First-principles data

MnMg14LiO16 (Pmmm)
functional: r²SCAN+U
magnetic moment per atom: 0.12 μ_B/atom

VRh4Zn2Ge (P4/mmm)
functional: DFT (r2SCAN)
calculated band gap E_g: 0.00 eV

GaPd8As2 (Immm)
functional: DFT (r2SCAN)
electric field gradient V_zz at Ga: 4.83 ×10²¹ V/m²
η of the EFG at Ga: 0.80
magnitude of e²qQ/h at the Ga site: 20.0 MHz
highest zero-field quadrupole resonance frequency of the Ga nuclei: 11.0 MHz
electric field gradient V_zz at As: 2.76 ×10²¹ V/m²
η of the EFG at As: 0.07

SnCu2CaS4 (I-42m)
functional: DFT (r2SCAN)
B/G ratio: 4.31
v_l: 4.60 km s⁻¹
v_t: 1.94 km s⁻¹
average sound velocity: 2.19 km s⁻¹
θ_Debye: 232 K
amorphous limit of the lattice thermal conductivity: 0.60 W/(m K)

MnCoB2 (Pmn21)
functional: DFT (r2SCAN)
electric field gradient V_zz at Mn: -3.43 ×10²¹ V/m²
η of the EFG at Mn: 0.78
magnitude of e²qQ/h at the Mn site: 27.4 MHz
highest zero-field quadrupole resonance frequency of the Mn nuclei: 7.51 MHz
electric field gradient V_zz at Co: 3.03 ×10²¹ V/m²
η of the EFG at Co: 0.47

Ni6Pt5 (P1)
functional: DFT (r2SCAN)
ρλ product along the least favorable axis: 14.6 ×10⁻¹⁶ Ω m²
transport spin polarisation: 58 %

SrLaCuSeS2 (Cmcm)
functional: r²SCAN+rVV10
E_form: -1.90 eV per atom

Na3Tl3SnO8 (R-3m)
functional: r²SCAN with spin–orbit coupling
valence-band spin splitting Δ_v: 0.00 meV
spin-splitting parameter α of the valence band: 0.00 eV Å
conduction-band spin splitting Δ_c: 0.00 meV
conduction-band spin-splitting coefficient α: 0.00 eV Å